First-principles data

PET-OMat-S (machine-learned potential) predicts that SnGe4Si (I-4m2) has a stiffness matrix element C44 of 45.18 GPa, a Poisson's ratio ν_H in the Hill approximation of 0.230, an estimated Vickers hardness (empirical correlation) of 5.402 GPa, an isotropic aggregate V_P of 4.606 km/s, a speed of sound (shear waves, polycrystal) of 2.727 km/s and a θ_D from the mean sound velocity of 306.9 K.
r²SCAN+rVV10 gives orthorhombic ordered PtGe0.5Sn0.5(001) (Pmmn, No. 59) (13.7 Å thick film) a density of states within about 0.2 eV of the Fermi energy of 0.352 states/eV per atom.
HSE06 gives the neutral Au self-interstitial in orthorhombic AuFrSe (Cmcm, No. 63) (24-atom supercell) a computed maximum bandgap in the neighbourhood of the Fermi energy of 1.435 eV and a computed occupied-unoccupied gap of 0.000 eV.
r²SCAN+D3(BJ)-ATM gives a neutral interstitial N atom in tetragonal AgAu2Pd9 (P4/mmm, No. 123) (24-atom supercell) a density of states within about 0.4 eV of the Fermi energy of 0.972 states/eV per atom.
PET-OMAD-S (machine-learned potential) gives rhombohedral Al3In2N7Sc2 (R-3m, No. 166) a stiffness matrix element C44 of 108.3 GPa and a Poisson's ratio ν_H in the Hill approximation of 0.255.
MGGAC predicts that cubic Cl3Pb (Fm-3m, No. 225) has a CBM effective mass of 0.26 m_e.
GAM predicts that rhombohedral IrNiSrZn(11-20) (R3m, No. 160) (6.3 Å thick film) (remark: doubtful: it includes the strain energy of another functional's geometry) has an E_surf of 1.04 J m-2.
HSE06 gives a neutral Y vacancy in tetragonal YSeF (yttrium selenide fluoride) (P4/nmm, No. 129) (24-atom supercell) (remark: doubtful) a computed maximum bandgap in the neighbourhood of the Fermi energy of 2.036 eV, a total magnetic moment per cell of 0.500 μB and a maximum site-projected spin moment of 0.099 μB.
PBEsol gives a neutral interstitial Ar atom in hexagonal ScSb (scandium monoantimonide) (P63/mmc, No. 194) (Sb-rich environment, 32 atoms per supercell) an energy of formation of 6.25 eV.
MACE-MPA-0 (machine-learned potential) predicts that the (11-20) surface of Hg2Zn2S3Te (P3m1) (10.1 Å film) has an E_surf of 0.04 J m-2.
MACE-MPA-0 (machine-learned potential) predicts that SrMgPtGa2 (Imm2) has a Voigt–Reuss–Hill shear modulus of 23.30 GPa, an E_Hill of 60.60 GPa, a Poisson's ratio ν_H in the Hill approximation of 0.300, an isotropic aggregate V_P of 3.478 km/s, a speed of sound (shear waves, polycrystal) of 1.858 km/s and a θ_D from the mean sound velocity of 220.6 K.
r2SCAN predicts that tetragonal AuCaGa2Pd(100) (P4/nmm, No. 129) (8.4 Å thick film) has a computed E_g of 0.00 eV.